First-principles data

According to VASP (PBEsol), the niobium Σ3(112) CSL boundary decorated with two atoms of boron has a boundary energy σGB of -0.348 J m⁻², a GB segregation energy of -0.496 eV per solute and a grain boundary embrittling potency of 0.216 eV per solute.

At the DFT code (PBE) level, the tantalum Σ5(210) tilt boundary with boron and beryllium impurities shows a boundary energy σGB of -0.950 J m⁻², a grain boundary embrittling potency of -0.795 eV per solute and a GB expansion of 0.855 angstrom.

According to GGA-PBE, the Σ11(113) boundary in Al decorated with both P and Sc has a boundary energy σGB of -0.078 J m⁻², a work of separation per unit area of 1.43 J m⁻², a segregation energy ΔE_seg for the least favourably bound solute atom of -0.425 eV and a GB expansion of 1.17 angstrom.

At the VASP (PBEsol) level, the Y-doped Ag Σ11(113) grain boundary shows a boundary energy σGB of 0.198 J m⁻², a work of separation per unit area of 2.11 J m⁻², a segregation energy ΔE_seg for the least favourably bound solute atom of -0.136 eV and a GB expansion of 0.692 angstrom.

According to our DFT code (PBE), Al Σ11(113) with two C has a boundary energy σGB of -0.143 J m⁻², a work of separation per unit area of 1.62 J m⁻² and a GB expansion of 0.322 angstrom.

According to GGA-PBE, V Σ5(310) with B and Be has a boundary energy σGB of -0.698 J m⁻², a GB segregation energy of -1.65 eV per solute, a grain boundary embrittling potency of -0.937 eV per solute and a segregation energy ΔE_seg for the least favourably bound solute atom of -0.837 eV.

According to our DFT code (PBE), the Ni Σ5(100) twist grain boundary co-doped with Si and Ta has a boundary energy σGB of 0.553 J m⁻², a GB segregation energy of -0.534 eV per solute and a grain boundary embrittling potency of -0.116 eV per solute.

According to VASP (PBEsol), the B-segregated Σ5(310) GB in Ta has a boundary energy σGB of -0.017 J m⁻², a segregation energy ΔE_seg for the least favourably bound solute atom of -3.06 eV and a GB expansion of 0.351 angstrom.

At the GGA-PBE level, the B-segregated Σ5(310) GB in Au shows a boundary energy σGB of -0.051 J m⁻², a work of separation per unit area of 1.51 J m⁻², a segregation energy ΔE_seg for the least favourably bound solute atom of -0.810 eV and a GB expansion of 0.639 angstrom.

At the DFT code (PBE) level, the copper Σ5(210) tilt boundary with boron and zirconium impurities shows a boundary energy σGB of -0.849 J m⁻², a work of separation per unit area of 3.06 J m⁻² and a GB expansion of 1.02 angstrom.

According to our DFT code (PBE), the Σ11(113) GB in Al with two segregated B atoms has a boundary energy σGB of -0.227 J m⁻², a GB segregation energy of -0.585 eV per solute and a GB expansion of 0.510 angstrom.

At the VASP (PBEsol) level, the tungsten Σ5(210) tilt boundary with boron and nickel impurities shows a boundary energy σGB of -2.24 J m⁻², a work of separation per unit area of 6.35 J m⁻² and a GB expansion of 0.914 angstrom.

According to our DFT code (PBE), a Σ7(213̄0) ruthenium bicrystal with both B and Y at the interface has a boundary energy σGB of -0.740 J m⁻², a grain boundary embrittling potency of 0.668 eV per solute and a GB expansion of 1.14 angstrom.

At the GGA-PBE level, Ca-decorated Ti Σ7(213̄0) boundary (2 solute atoms) shows a boundary energy σGB of -0.437 J m⁻², a GB segregation energy of -1.21 eV per solute and a segregation energy ΔE_seg for the least favourably bound solute atom of -1.15 eV.

At the VASP (PBEsol) level, W Σ5(210) with two B shows a boundary energy σGB of -3.35 J m⁻², a work of separation per unit area of 6.24 J m⁻² and a GB expansion of 0.721 angstrom.

According to VASP (PBEsol), a Σ7(213̄0) zirconium bicrystal with Ge solute at the interface has a boundary energy σGB of 0.273 J m⁻², a GB segregation energy of -0.678 eV per solute, a segregation energy ΔE_seg for the least favourably bound solute atom of -0.678 eV and a GB expansion of 0.287 angstrom.